According to DFT-r2SCAN, a Si vacancy plus 2 H atoms near the interface of Si$_{2}$N$_{2}$O on an Si(001) substrate (3.5 Å into the Si from interface 1) (remark: one site in one model; a broken-symmetry spin state; an unsure charge correction; not checked against measurements) has a binding energy (positive if bound) relative to 2 separate atoms of interstitial H 8.4 Å into the Si (Fermi level at the VBM of Si) of 4.89 eV and a binding energy (positive if bound) relative to 2 separate atoms of interstitial H 8.4 Å into the Si (Fermi level at mid-gap of Si) of 5.27 eV.